Computed values

scheelite-type BiLiF<sub>4</sub> was studied in DFT (r2SCAN), where its wavenumber of the highest-lying longitudinal polar phonon equals 551 cm^-1. rhombohedral ZnCdTeSe (R3m) was studied in r2SCAN and r2SCAN+rVV10, where its wavenumber of the highest-lying longitudinal polar phonon equals 230 cm^-1. Within r2SCAN and r2SCAN+rVV10, SrIn2Te2Se2 (Cccm) is found to have a wavenumber of the highest-lying longitudinal polar phonon of 223 cm^-1. Within DFT (r2SCAN), monoclinic SnPtSr<sub>2</sub>O<sub>6</sub> (P2<sub>1</sub>/c) is found to have a wavenumber of the highest-lying longitudinal polar phonon of 705 cm^-1. MgTa2O6 (Pbcn) was studied in DFT (r2SCAN), where its wavenumber of the highest-lying longitudinal polar phonon equals 904 cm^-1. orthorhombic KSbClF<sub>3</sub> (Pbca) was studied in DFT (r2SCAN), where its wavenumber of the highest-lying longitudinal polar phonon equals 575 cm^-1. tetragonal NiMgO<sub>2</sub> (P4/mmm) was studied in PBEsol+U, where its wavenumber of the highest-lying longitudinal polar phonon equals 634 cm^-1. Within DFT (r2SCAN), cobaltite (CoAsS) is found to have a wavenumber of the highest-lying longitudinal polar phonon of 407 cm^-1. Within r2SCAN and r2SCAN+rVV10, tetragonal NbCu<sub>2</sub>AgSe<sub>4</sub> (P-42m) is found to have a wavenumber of the highest-lying longitudinal polar phonon of 313 cm^-1. Within r2SCAN and r2SCAN+rVV10, monoclinic ScSbS<sub>3</sub> (P2<sub>1</sub>/m) is found to have a wavenumber of the highest-lying longitudinal polar phonon of 357 cm^-1. Within DFT (r2SCAN), tetragonal BaHCl (P4/nmm) is found to have a wavenumber of the highest-lying longitudinal polar phonon of 996 cm^-1. Gd5Y3O12 (I212121) was studied in r2SCAN and HSE06, where its wavenumber of the highest-lying longitudinal polar phonon equals 608 cm^-1. monoclinic Co(HSeO<sub>3</sub>)<sub>2</sub>·2H<sub>2</sub>O (P2<sub>1</sub>/c) was studied in r2SCAN+U+rVV10 and HSE06, where its wavenumber of the highest-lying longitudinal polar phonon equals 3549 cm^-1. Within r2SCAN and r2SCAN+rVV10, orthorhombic ZnHgSe<sub>2</sub> (Pna2<sub>1</sub>) is found to have a wavenumber of the highest-lying longitudinal polar phonon of 234 cm^-1. hexagonal NiCsI<sub>3</sub> (P6<sub>3</sub>/mmc) was studied in r2SCAN+U+rVV10 and HSE06, where its wavenumber of the highest-lying longitudinal polar phonon equals 169 cm^-1. Within DFT (r2SCAN), monoclinic TaLaBa<sub>2</sub>O<sub>6</sub> (P2<sub>1</sub>/c) is found to have a wavenumber of the highest-lying longitudinal polar phonon of 659 cm^-1. monoclinic Ba<sub>2</sub>SiO<sub>4</sub> (P2<sub>1</sub>/m) was studied in DFT (r2SCAN), where its wavenumber of the highest-lying longitudinal polar phonon equals 955 cm^-1. Within r2SCAN+U and HSE06, Rb2CoO3 (Cmce) is found to have a wavenumber of the highest-lying longitudinal polar phonon of 745 cm^-1. Within DFT (r2SCAN), tetragonal InPt<sub>2</sub>Ti<sub>2</sub>Sb (I-42d) is found to have a wavenumber of the highest-lying longitudinal polar phonon of 263 cm^-1. monoclinic ZrMgLa<sub>2</sub>O<sub>6</sub> (P2<sub>1</sub>/c) was studied in DFT (r2SCAN), where its wavenumber of the highest-lying longitudinal polar phonon equals 647 cm^-1. tetragonal V<sub>4</sub>MgO<sub>9</sub> (P4/n) was studied in r2SCAN+U and HSE06, where its wavenumber of the highest-lying longitudinal polar phonon equals 1078 cm^-1. monoclinic TcKCl<sub>3</sub> (C2/c) was studied in r2SCAN and r2SCAN+rVV10, where its wavenumber of the highest-lying longitudinal polar phonon equals 401 cm^-1. Within r2SCAN and r2SCAN+rVV10, tetragonal CdBaSbF (P4/nmm) is found to have a wavenumber of the highest-lying longitudinal polar phonon of 309 cm^-1. Within r2SCAN and r2SCAN+rVV10, orthorhombic AuLaBaSe<sub>3</sub> (Cmcm) is found to have a wavenumber of the highest-lying longitudinal polar phonon of 198 cm^-1.